{"formula": "Ca5Ir3O12", "sg": "P-62m", "case": "Sn substituting for Ir, 1 in 6", "xc": "SOGGA", "average DOS within approximately ±0.4 eV of the Fermi level [states/eV per atom]": 0.538}
{"formula": "TiCoPtCu", "sg": "Pmmm", "case": "Au substituting for Pt, 1 in 8", "xc": "DFT-PBEsol", "average DOS within approximately ±0.4 eV of the Fermi level [states/eV per atom]": 0.586}
{"formula": "SiN2", "sg": "Pa-3", "case": "(001) surface, 4.4 Å film", "xc": "DFT-HSE06", "electron affinity χ [eV]": 2.08}
{"formula": "BiScBa2O6", "sg": "R-3", "xc": "DFT-r2SCAN", "remark": "doubtful", "hole effective mass (harmonic mean over directions) [mₑ]": 1.161}
{"formula": "Ru2TiSi", "sg": "Fm-3m", "xc": "DFT (LDA)", "remark": "doubtful: it includes the strain energy of another functional's geometry", "E_form [eV atom⁻¹]": -0.91}
{"formula": "InAuTe2(001) surface", "sg": "I-42m", "case": "thickness t = 13.8 Å", "xc": "DFT (LDA)", "electron affinity χ [eV]": 4.60}
{"formula": "Sn3Zr2Se10", "sg": "C2/m", "case": "neutral native zirconium interstitial (Zr_i), 30-atom simulation cell", "xc": "r2SCAN+D3(BJ)", "calculated HOMO-LUMO gap [eV]": 0.000}
{"formula": "Ru2BaO6(100) surface", "sg": "Pbam", "case": "thickness t = 9.0 Å", "xc": "PBEsol+DMFT", "largest screened d-shell local moment in the paramagnetic phase [μ_B]": 1.646, "largest instantaneous d-shell magnetic moment [μ_B]": 2.219}
{"formula": "Pd6ScLa", "sg": "P4/mmm", "xc": "HISS", "average DOS within approximately ±0.4 eV of the Fermi level [states/eV per atom]": 0.216}
{"formula": "Pt2La2Si3Ge", "sg": "Amm2", "xc": "rev-vdW-DF2", "average DOS within approximately ±0.4 eV of the Fermi level [states/eV per atom]": 0.368}
{"formula": "SnSi3", "sg": "P-4m2", "xc": "DFT-r2SCAN", "lattice parameter a [Å]": 4.036, "unit cell dimension c [Å]": 11.50, "crystal density [g/cc]": 3.598, "avg. NN distance rNN [Å]": 2.457, "average distance from Sn to its 4 nearest neighbors [Å]": 2.558}
{"formula": "MgFr2F4(100) surface", "sg": "I4/mmm", "case": "thickness t = 6.3 Å", "xc": "r2SCAN+SOC", "remark": "doubtful: it includes the strain energy of another functional's geometry", "E_surf [J/m^2]": 0.39}
{"formula": "Zn3Au2Nb", "sg": "P4/mmm", "case": "neutral vacancy on the niobium sublattice (V_Nb), 24-atom simulation cell", "xc": "DFT-HSE06", "average DOS within approximately ±0.4 eV of the Fermi level [states/eV per atom]": 0.385}
{"formula": "Zn2Ni5As(100) surface", "sg": "I4/mmm", "case": "thickness t = 5.4 Å", "xc": "r2SCAN+rVV10", "average DOS within approximately ±0.2 eV of the Fermi level [states/eV per atom]": 0.878}
{"formula": "Al3NiY(001) surface", "sg": "Pnma", "case": "thickness t = 10.6 Å", "xc": "PET-OMat-S (machine-learned potential)", "E_surf [J/m^2]": 1.52}
{"formula": "Mo4W2Nb(110) surface", "sg": "Fmmm", "case": "thickness t = 3.9 Å", "xc": "r2SCAN+SOC", "average DOS within approximately ±0.2 eV of the Fermi level [states/eV per atom]": 0.923}
{"formula": "Mo3InS3", "sg": "P63/m", "case": "(0001) surface, 8.8 Å film", "xc": "r2SCAN+SOC", "vacuum work function [eV]": 4.56}
{"formula": "MgAsSe3", "sg": "R-3", "xc": "r2SCAN+D3(BJ)", "median photon energy of the optical transitions [eV]": 4.761}
{"formula": "TeP2O6F2", "sg": "P-3", "case": "neutral O interstitial, 33-atom cell", "xc": "r2SCAN+D3(BJ)", "maximum atomic displacement in the host lattice [Å]": 1.081}
{"formula": "eta-Cr3Nb3C", "case": "substitutional titanium on the chromium site (Ti_Cr) (6-fold site), substitution level 1/12", "xc": "DFT-r2SCAN", "remark": "doubtful: the average over energy may be far from the value at the Fermi level itself, and can even change the other way", "average DOS within approximately ±0.4 eV of the Fermi level [states/eV per atom]": 0.690}
{"formula": "PbK4F6", "sg": "R-3c", "case": "neutral vacancy on the potassium sublattice (V_K) (8-fold site), supercell size: 44 atoms, reference: pure elements", "xc": "MACE-MPA-0 (machine-learned potential)", "formation enthalpy [eV]": 2.84}
{"formula": "lutetium oxide fluoride", "sg": "R-3m", "xc": "SevenNet-l3i5 (machine-learned potential)", "mean atomic volume [Å3/atom]": 12.4}
{"formula": "In3Zn2La2", "sg": "P21/m", "xc": "DFT-r2SCAN", "lattice parameter a [Å]": 4.734, "lattice parameter b [Å]": 7.430, "unit cell dimension c [Å]": 10.47}
{"formula": "PtHf3Se8", "sg": "P-3m1", "case": "neutral vacancy on the selenium sublattice (V_Se) (site 4 of 4), supercell size: 36 atoms, reference: pure elements", "xc": "PET-OMAD-S+D3(BJ) (machine-learned potential)", "formation enthalpy [eV]": 3.68}